{"compound": "NaCoBeH6", "space_group": "P3m1", "method": "a learned potential, which relaxed it where DFT didn't", "volume after relaxation with a machine-learning potential only [Å³ per atom]": 9.80, "formation energy E_f from a purely MLIP-based relaxation [eV per atom]": -0.158, "ML-potential energy above competing phases at the potential's own optimised structure [meV atom⁻¹]": 5}
{"compound": "Ba2Pt3Ag", "space_group": "P63/mmc", "method": "a learned potential, which relaxed it where DFT didn't", "volume after relaxation with a machine-learning potential only [Å³ per atom]": 21.43, "formation energy E_f from a purely MLIP-based relaxation [eV per atom]": -0.596, "ML-potential energy above competing phases at the potential's own optimised structure [meV atom⁻¹]": 37}
{"compound": "MgPd4Al2Si", "space_group": "P4/mmm", "method": "a learned potential, which relaxed it where DFT didn't", "volume after relaxation with a machine-learning potential only [Å³ per atom]": 14.06, "formation energy E_f from a purely MLIP-based relaxation [eV per atom]": -0.786, "ML-potential energy above competing phases at the potential's own optimised structure [meV atom⁻¹]": 52}
{"compound": "LaReH9", "space_group": "P-6m2", "method": "a learned potential, which relaxed it where DFT didn't", "volume after relaxation with a machine-learning potential only [Å³ per atom]": 7.89, "formation energy E_f from a purely MLIP-based relaxation [eV per atom]": -0.184, "ML-potential energy above competing phases at the potential's own optimised structure [meV atom⁻¹]": 55}
{"compound": "Ba2Pd3Ag", "space_group": "P63/mmc", "method": "a learned potential, which relaxed it where DFT didn't", "volume after relaxation with a machine-learning potential only [Å³ per atom]": 21.79, "formation energy E_f from a purely MLIP-based relaxation [eV per atom]": -0.520, "ML-potential energy above competing phases at the potential's own optimised structure [meV atom⁻¹]": 38}
{"compound": "TcP", "space_group": "P-6m2", "method": "a learned potential, which relaxed it where DFT didn't", "volume after relaxation with a machine-learning potential only [Å³ per atom]": 13.78, "formation energy E_f from a purely MLIP-based relaxation [eV per atom]": -0.494, "ML-potential energy above competing phases at the potential's own optimised structure [meV atom⁻¹]": 117}
{"compound": "SrCuBeP2", "space_group": "I-4m2", "method": "a learned potential, which relaxed it where DFT didn't", "volume after relaxation with a machine-learning potential only [Å³ per atom]": 17.08, "formation energy E_f from a purely MLIP-based relaxation [eV per atom]": -0.638, "ML-potential energy above competing phases at the potential's own optimised structure [meV atom⁻¹]": 104}
{"compound": "KIn2", "space_group": "Imma", "method": "a learned potential, which relaxed it where DFT didn't", "volume after relaxation with a machine-learning potential only [Å³ per atom]": 30.81, "formation energy E_f from a purely MLIP-based relaxation [eV per atom]": -0.180, "ML-potential energy above competing phases at the potential's own optimised structure [meV atom⁻¹]": -9}
{"compound": "BaOsTe2", "space_group": "R-3m", "method": "a learned potential, which relaxed it where DFT didn't", "volume after relaxation with a machine-learning potential only [Å³ per atom]": 26.99, "formation energy E_f from a purely MLIP-based relaxation [eV per atom]": -0.593, "ML-potential energy above competing phases at the potential's own optimised structure [meV atom⁻¹]": 519}
{"compound": "MgZnMo3N5", "space_group": "P63mc", "method": "a learned potential, which relaxed it where DFT didn't", "volume after relaxation with a machine-learning potential only [Å³ per atom]": 9.68, "formation energy E_f from a purely MLIP-based relaxation [eV per atom]": -0.555, "ML-potential energy above competing phases at the potential's own optimised structure [meV atom⁻¹]": 56}
{"compound": "Ba2SrS2", "space_group": "P-3m1", "method": "a learned potential, which relaxed it where DFT didn't", "volume after relaxation with a machine-learning potential only [Å³ per atom]": 36.50, "formation energy E_f from a purely MLIP-based relaxation [eV per atom]": -1.875, "ML-potential energy above competing phases at the potential's own optimised structure [meV atom⁻¹]": 104}
{"compound": "Ir2BeGe2", "space_group": "P-3m1", "method": "a learned potential, which relaxed it where DFT didn't", "volume after relaxation with a machine-learning potential only [Å³ per atom]": 14.32, "formation energy E_f from a purely MLIP-based relaxation [eV per atom]": -0.244, "ML-potential energy above competing phases at the potential's own optimised structure [meV atom⁻¹]": 173}
{"compound": "Sr4In4N", "space_group": "Pmmm", "method": "a learned potential, which relaxed it where DFT didn't", "volume after relaxation with a machine-learning potential only [Å³ per atom]": 27.77, "formation energy E_f from a purely MLIP-based relaxation [eV per atom]": -0.508, "ML-potential energy above competing phases at the potential's own optimised structure [meV atom⁻¹]": 59}
{"compound": "ScReAl", "space_group": "Imma", "method": "a learned potential, which relaxed it where DFT didn't", "volume after relaxation with a machine-learning potential only [Å³ per atom]": 17.03, "formation energy E_f from a purely MLIP-based relaxation [eV per atom]": -0.424, "ML-potential energy above competing phases at the potential's own optimised structure [meV atom⁻¹]": 21}
{"compound": "Ba2MgAuPb6", "space_group": "Cm", "method": "a learned potential, which relaxed it where DFT didn't", "volume after relaxation with a machine-learning potential only [Å³ per atom]": 31.32, "formation energy E_f from a purely MLIP-based relaxation [eV per atom]": -0.381, "ML-potential energy above competing phases at the potential's own optimised structure [meV atom⁻¹]": 103}
{"compound": "Li2Ti2P3", "space_group": "R-3m", "method": "a learned potential, which relaxed it where DFT didn't", "volume after relaxation with a machine-learning potential only [Å³ per atom]": 15.14, "formation energy E_f from a purely MLIP-based relaxation [eV per atom]": -0.925, "ML-potential energy above competing phases at the potential's own optimised structure [meV atom⁻¹]": 87}
{"compound": "Sc3Pd2Bi3", "space_group": "P3m1", "method": "the learned potential PET-MAD, at its own relaxed structure and not DFT's", "volume after relaxation with a machine-learning potential only [Å³ per atom]": 23.99, "formation energy E_f from a purely MLIP-based relaxation [eV per atom]": -0.880, "ML-potential energy above competing phases at the potential's own optimised structure [meV atom⁻¹]": 29}
{"compound": "CaRh2B2C", "space_group": "I4/mmm", "method": "a learned potential, which relaxed it where DFT didn't", "volume after relaxation with a machine-learning potential only [Å³ per atom]": 12.30, "formation energy E_f from a purely MLIP-based relaxation [eV per atom]": -0.385, "ML-potential energy above competing phases at the potential's own optimised structure [meV atom⁻¹]": 145}
{"compound": "LuOs3Be2", "space_group": "P6/mmm", "method": "a learned potential, which relaxed it where DFT didn't", "volume after relaxation with a machine-learning potential only [Å³ per atom]": 14.40, "formation energy E_f from a purely MLIP-based relaxation [eV per atom]": -0.120, "ML-potential energy above competing phases at the potential's own optimised structure [meV atom⁻¹]": 208}
{"compound": "LiPdSb", "space_group": "Cmcm", "method": "a learned potential, which relaxed it where DFT didn't", "volume after relaxation with a machine-learning potential only [Å³ per atom]": 18.50, "formation energy E_f from a purely MLIP-based relaxation [eV per atom]": -0.616, "ML-potential energy above competing phases at the potential's own optimised structure [meV atom⁻¹]": 31}
{"compound": "Na3Sn", "space_group": "Immm", "method": "a learned potential, which relaxed it where DFT didn't", "volume after relaxation with a machine-learning potential only [Å³ per atom]": 27.22, "formation energy E_f from a purely MLIP-based relaxation [eV per atom]": -0.166, "ML-potential energy above competing phases at the potential's own optimised structure [meV atom⁻¹]": 34}
{"compound": "Sc2OS", "space_group": "P63/mmc", "method": "a learned potential, which relaxed it where DFT didn't", "volume after relaxation with a machine-learning potential only [Å³ per atom]": 13.90, "formation energy E_f from a purely MLIP-based relaxation [eV per atom]": -2.522, "ML-potential energy above competing phases at the potential's own optimised structure [meV atom⁻¹]": 176}
{"compound": "CsSiI3", "space_group": "Pm-3m", "method": "a learned potential, which relaxed it where DFT didn't", "volume after relaxation with a machine-learning potential only [Å³ per atom]": 37.72, "formation energy E_f from a purely MLIP-based relaxation [eV per atom]": -0.788, "ML-potential energy above competing phases at the potential's own optimised structure [meV atom⁻¹]": 152}
{"compound": "LuRhBeSi2", "space_group": "P4/nmm", "method": "a learned potential, which relaxed it where DFT didn't", "volume after relaxation with a machine-learning potential only [Å³ per atom]": 14.99, "formation energy E_f from a purely MLIP-based relaxation [eV per atom]": -0.709, "ML-potential energy above competing phases at the potential's own optimised structure [meV atom⁻¹]": 60}